Computed values

r2SCAN run on Co3Si7Sr in #167 finished: absorptive part of the interband relative permittivity at 3 eV = 22, absorptive part of the interband relative permittivity at 5 eV = 16
r2SCAN+rVV10 run on C13H20O4 in #5 finished: energy offset between the first and second valence bands = 0.06 eV
r2SCAN run on ScTi3Zn4 in #123 finished: stiffness coefficient c11 = 214 GPa, stiffness coefficient c12 = 6.1 GPa, stiffness coefficient c13 = 89.4 GPa, stiffness coefficient c33 = 136 GPa, stiffness coefficient c44 = 93.7 GPa, stiffness coefficient c66 = 19.9 GPa
r2SCAN+rVV10 run on BiEuPb2 in #123 finished: formation enthalpy = -0.53 eV per atom
r2SCAN run on Ag2BeGeO4 in #82 finished: mean atoms-in-molecules (AIM) basin volume for Ag = 17.5 Å3, mean atoms-in-molecules (AIM) basin volume for Be = 1.4 Å3, mean atoms-in-molecules (AIM) basin volume for Ge = 7.3 Å3, mean atoms-in-molecules (AIM) basin volume for O = 12.6 Å3
r2SCAN run on BaSrAg5Al5 in Amm2 finished: formation enthalpy = -0.29 eV per atom
r2SCAN+rVV10 run on HO6PrSe2 in #29 finished: mean Bader charge on praseodymium atoms = 2.35 e, mean Bader charge on hydrogen atoms = 0.65 e, mean Bader charge on selenium atoms = 2.07 e, mean Bader charge on oxygen atoms = -1.19 e
r2SCAN run on O7P2Ta in #205 finished: convex hull distance ΔE_hull = 87 meV per atom, cohesive energy per atom = 5.94 eV per atom, D_calc = 4.04 g/cc, formation enthalpy with spin-orbit coupling = -2.474 eV per atom